Q: What does DD-r2SCAN give for the point defect C_As in cubic boron arsenide (minimum-energy configuration at every charge state) (remark: not checked against measurements)?
A: The one third of the trace of the isotropic elastic dipole tensor, Tr(P)/3, in the -1 charge state with the Fermi energy at the valence-band edge (positive if the defect expands the lattice) is -15.2 eV.

Q: What does DD-RSH-CAM give for the point defect Ag_Al in CuAu-I Ga0.5Al0.5As (chemically ordered alloy) (remark: may be too deep)?
A: The 300 K emission peak width (FWHM) for capture of a CBM electron by the -1 charge state is 0.21 eV.

Task: estimate the CCSD(T)//ωB97X-D3(BJ) result for the splitting of TeI(g) into atomic tellurium and atomic iodine (remark: not checked against measurements).
Answer: bond strength (BDE, 0 K) 1.70 eV

Q: What does LC-ωPBE-D3(BJ)/SMD//B3LYP-D4 with no outer waters give for the reaction [WO(OH)3(H2O)2] + HF ⇌ [WOF(OH)2(H2O)2] + H2O in aqueous solution (remark: not checked against measurements, and ωB97M-V/SMD's mean absolute error on binding constants is 8.1 log units)?
A: The log Keq at 25 °C is 8.2.

Q: What does DFT-r2SCAN give for a Ga atom (bonded to 4 O; 3.95 Å from the defect) at an O vacancy (charge 0; the missing O was bonded to 2 In, 1 Ga and 1 Zn; nearest metals Ga at 1.4 Å, In at 2.0 Å, Zn at 2.5 Å, In at 2.7 Å and Zn at 3.2 Å) in InGaZnO4 in the amorphous state (remark: not checked against measurements; a learned potential made the glass; with the core hole its sign may differ)?
A: The initial-state Ga 1s core-level binding energy shift relative to the Ga average in the defect-free film is -0.32 eV and the Ga 1s binding energy shift without final-state effects, relative to the same atom in the absence of the defect is -0.26 eV.

Q: What does DFT-r2SCAN give for tin diffusion by exchange with a vacancy in titanium trialuminide (I4/mmm) (substitutional on the Al site, paired with V_Al)?
A: The Bader charge on Sn at the saddle point is -1.40 e, the local magnetic moment on Sn in the transition state is 0.0 μ_B, the relaxation volume at the saddle point is 4.9 Å³, the shortest Sn–Al separation in the transition-state geometry is 2.77 Å and the shortest Sn–Ti separation in the transition-state geometry is 2.84 Å.

Q: What does rev-vdW-DF2 with HSE06 band edges give for Bi on Ga's site in wurtzite GaN (P63mc) (with the pure elements as reservoirs) (remark: not checked against measurements)?
A: The energy of defect formation with the Fermi level at the gap centre is 4.53 eV and the q minimizing the formation energy E_f(q) at EF = Eg/2 above the VBM is 1 e.

Task: estimate the r2SCAN-D4/SMD//B3LYP-D4 with no outer waters result for the aqueous conversion of [Cu(C2H7NO)(OH)(H2O)2]⁺ (square pyramidal, doublet, ligand bound by 1 alcohol OH and 1 amine N, protonated at coordinated alcohol O) to [Cu(C2H6NO)(H2O)3]⁺ (square pyramidal, doublet, ligand bound by 1 alcohol O and 1 amine N) (balanced by liquid water; ligand, in any protonation state: ethanolamine) (remark: not checked against measurements).
Answer: standard Gibbs free energy change at 25 °C -7.1 kJ/mol

Q: What does ωB97M-V//ωB97X-D3(BJ) give for the gas-phase dissociation Ga(C5Me5)Me⁺ → Ga(C5Me5)⁺ + CH3 (remark: not checked against measurements; a structure keeps a stray imaginary mode)?
A: The ΔE of dissociation at 0 K is 2.68 eV.

Task: estimate the DFT-r2SCAN result for Mo_Ta-V_Ta in bcc tantalum metal (in the most stable geometry along its diffusion pathway) (remark: the same calculation in PBEsol missed its lab check).
Answer: defect relaxation volume -10.8 Å³

Task: estimate the PBE0-D3(BJ)/SMD//B3LYP-D4 result for the aqueous cleavage of the Si-Si bond of SiH2(SiH3)-SiH3 (a cluster model of silicon) by F⁻ (1 further explicit water, etchant at 1 mol/L, associative path) (remark: this method missed its lab check; with so few waters the separated reactants lie too high, so the etchant seems too reactive).
Answer: free energy of the pre-reaction complex with respect to the isolated reactants at 25 °C 25.2 kJ/mol, relative Gibbs energy of TS1 (Si-F formation, 25 °C, separated reactants taken as zero) 29.1 kJ/mol, relative free energy ΔG of the adduct IM1 at 25 °C (separated reactants taken as zero) 18.0 kJ/mol, ΔG(TS2, Si–Si cleavage) vs. separated reactants at 25 °C 64.2 kJ/mol, Gibbs free energy of the second intermediate (bond cleaved, new group on the central atom) relative to the separated reactants at 25 °C 57.9 kJ/mol and relative free energy ΔG of the bond-cleaved intermediate Int3 bearing a new group on the centre at 25 °C (separated reactants taken as zero) 64.5 kJ/mol

Task: estimate the DFT-r2SCAN result for an O atom (bonded to 3 In and 1 Ga; 2.89 Å from the defect) at an O vacancy holding one H (charge +1; as H on metal; the missing O was bonded to 2 In and 2 Ga; nearest metals Ga at 2.0 Å, In at 2.1 Å, Ga at 2.3 Å, In at 2.7 Å and Ga at 3.3 Å) in amorphous In-Ga oxide (In:Ga = 3:1) (remark: such values missed their lab check; a learned potential made the glass).
Answer: ¹⁷O quadrupole coupling constant (C_Q) -4.24 MHz and EFG asymmetry parameter η 0.89

Task: estimate the ωB97M-V/SMD//B3LYP-D4 result for aqueous Sn(OH)3-OSn(OH)3 (before any attack on the bond shown by the dash).
Answer: Sn(central)–O(leaving) Wiberg index 0.71, IAO partial charge of the central Sn 2.04 e, partial charge on the leaving oxygen from intrinsic atomic orbital analysis -1.03 e, E(HOMO) -11.376 eV and energy of the lowest unoccupied molecular orbital (which may be diffuse) -0.592 eV

Task: estimate the DFT-r2SCAN result for Mg/Ta co-doped rocksalt AlN with 25% Mg and 12.5% Ta on the cation sites (stress-free, Al30Mg12Ta6N48 SQS supercell, one configuration) (remark: the same calculation in r2SCAN+rVV10 missed its lab check).
Answer: total energy relative to the wurtzite structure 142.6 meV per formula unit

Task: estimate the transition-state theory on rev-vdW-DF2//r2SCAN+rVV10 result for HfCl4 adsorbed on a full inhibitor layer of 2,2,6,6-tetramethyl-3,5-heptanedione (enol) (bound by Hthd → C11H19O2* + ½ H2; 1.3 per nm²), less one molecule per cell, on pristine W(110) (1.48 nm² slab cell, gas phase at 10 Pa) (remark: not checked against measurements; with estimated vibrations).
Answer: log10 θ_mol,eq (fractional, non-reactive) at 250 °C 0.0

Task: estimate the rev-vdW-DF2 on r2SCAN+rVV10 geometries result for Rh (single atom) / free-standing pristine 1L 1T-HfSe2 (remark: not checked against measurements; may not be converged).
Answer: ΔE‡ for passage through the sheet, relative to the landing site 1.41 eV